First-principles data

When HfSb [P213] is calculated with r2SCAN meta-GGA, the interfacial work of adhesion to the α-alumina (0001) surface, computed with r2SCAN is 1.19 J/m². When orthorhombic Cu2SnTe3 [Imm2, orthorhombic] is calculated with r2SCAN meta-GGA, the interfacial work of adhesion to the α-alumina (0001) surface, computed with r2SCAN is 0.16 J/m². We ran r2SCAN meta-GGA on L12 scandium trialuminide and found that its interfacial work of adhesion to the α-alumina (0001) surface, computed with r2SCAN is 0.83 J/m². We ran r2SCAN meta-GGA on cubic Li3Tl [Fm-3m, cubic] and found that its interfacial work of adhesion to the α-alumina (0001) surface, computed with r2SCAN is 2.20 J/m² and its wetting ratio on sapphire(0001) (r2SCAN) is 1.79.